At the RPBE ΔSCF on r2SCAN+rVV10 geometries level, a C atom (in C9H15Pt; bonded to 3 C and Pt) of the adsorbed product of the step Pt(MeCp)Me3 → C9H15Pt* + H* (Pt(MeCp)Me3 dissociates at a C-H bond of the ring's methyl) on 0.25 ML O(fcc)/Ir(111)-(2×2) (adsorbate coverage of 0.98 per nm²) (remark: not checked against measurements; the product may have lower forms) shows a core-level C 1s binding-energy shift (relative to C bonded to 3 C and Pt in gaseous Pt(MeCp)Me3, after adding the adsorbate-free surface's work function) of -0.44 eV.

At the r2SCAN level, N on O's site in InGaZnO4 [P2/m] (with its cations ordered, on the O site with 2 Ga + 2 Zn neighbours at a mean 1.99 Å, net spin 1 μB at charge +2 and 2 μB at charge +1, in a metastable form at charge +1) (remark: one charge is never the lowest (negative U); a lower electronic state was found; one charge would lose its carrier to a band; such values missed their lab check) shows a Franck–Condon relaxation energy in charge state +2 after a vertical transition from charge state +1 of 0.79 eV, a Huang–Rhys factor for lattice relaxation after the charge-state change +1 → +2, evaluated in charge state +2 of 29, an effective phonon energy at charge +2, +2/+1 configuration coordinate of 20 meV, an effective phonon energy at charge +1, +2/+1 configuration coordinate of 13 meV and an emission linewidth at 0 K for hole capture by the +1 charge state of 0.43 eV.

According to r2SCAN+rVV10, a surface Mo atom (bonded to 10 Mo, and to O of the adsorbate; level with the adsorbate-free surface's top heavy atom; one of 3 alike) beside intact adsorbed OH on pristine Mo(110) (adsorbate coverage of 0.89 per nm²) has a d_min(Mo–Mo) of 2.65 Å, a maximum Mo–Mo bond length of 3.15 Å and a molybdenum–oxygen bond distance to the adsorbate of 2.22 Å.

At the LAK on r2SCAN geometries level, a Zn atom (neighbours O at 1.88, 1.95, 1.99 and 2.14 Å; nearest metal Zn at 2.82 Å; 2.38 Å from the defect) at an O vacancy (charge +1; the missing O was bonded to 2 Ga and 2 Zn; nearest metals Ga at 1.9 Å, Zn at 2.4 Å, Zn at 2.4 Å, Ga at 2.7 Å and Ga at 3.5 Å) in amorphous In-Ga-Zn-O (In:Ga:Zn = 1:3:6) (remark: a learned potential made the glass; this form is never the stable one in HSE06) shows a local s spin magnetization inside the PAW sphere of 0.000 electrons, an α minus β p-electron population in the atom's PAW sphere of 0.001 electrons and a spin-up minus spin-down d occupation in the atom's PAW sphere of 0.008 electrons.

According to r2SCAN, cubic Al [Fm-3m] (pure shear stress on the (001) plane in the [100] direction) (remark: past the first instability in r2SCAN) has a true shear stress at a shear strain of 17.5% of 5.92 GPa, a true shear stress at a shear strain of 19.2% of 5.78 GPa and a true shear stress at a shear strain of 21% of 5.57 GPa.

According to optB88-vdW//r2SCAN+rVV10, the reaction Ru(acac)2(CO)2 → C12H13O6Ru* + H* (by C-H scission; Ru(acac)2(CO)2 = bis(acetylacetonato)dicarbonylruthenium) on clean C54-TiSi2(001) (in-plane cell area 1.57 nm²) (remark: not checked against measurements; the slab has a lower form) has an energy change of reaction from isolated reactants to adsorbed products of -2.70 eV.

At the ωB97M-V//r2SCAN+rVV10 level, the ligand transfer F* + BCl3 → Cl* + BFCl2, which hands Cl to a top Si atom (originally bonded to 3 O and 1 F) on crystalline SiO2 in the α-cristobalite form, (101) face, with 4.9 F atoms/nm² (1.63 nm² slab cell) (remark: not checked against measurements) shows an initial-state adsorption energy E_ads (negative values indicate binding) of -0.35 eV, a reaction energy ΔE = E(separated products) − E(separated reactants) of -0.11 eV, an energy of the adsorbed product state with respect to the separated reactants of -0.45 eV and a reaction energy of the product desorption step of 0.34 eV.

According to r2SCAN, cubic W [Im-3m] (compression ∥ [100], all other σij = 0) has an effective elastic modulus of the slowest sound wave at a compressive strain of 10% of 39.8 GPa.

At the ωB97M-V//r2SCAN+rVV10 with a CCSD(T) cluster correction level, the reaction PH3(g) + H* → PH2* + H2(g) (exchange with a surface group; the two bonds swap partners) at a surface Si atom on H-covered Si(001)-2×1, strained by +1.5% in its plane (in-plane supercell area 2.44 nm²) (remark: not checked against measurements) shows a binding energy before reaction (negative if bound) of -0.30 eV, a net reaction energy including product desorption, from separated reactants to separated products of -0.23 eV, a pre-desorption reaction energy, from separated reactants to adsorbed products of -0.28 eV and an E_des (product) of 0.04 eV.

According to DD-r2SCAN, interstitial Si in beta-Si3N4 [P63/m] (net spin 0 μB at charge +2 and 1 μB at charge +1) (remark: such values missed their lab check) has a PL FWHM (0 K, electron capture, initial charge +2) of 0.48 eV and an emission linewidth at 0 K for hole capture by the +1 charge state of 0.44 eV.

At the rev-vdW-DF2 level, Al(N(CH3)3) adsorbed on Ru(0001) (remark: this method missed its lab check) shows a formation energy relative to Al(s), CH4(g), NH3(g) and H2(g) of 0.19 eV.

According to HSE06+rVV10 on r2SCAN+rVV10 geometries, one Mn atom on free-standing pristine monolayer 1T-HfSe2 (remark: not checked against measurements) has a penetration barrier through the sheet from the landing site of 2.31 eV.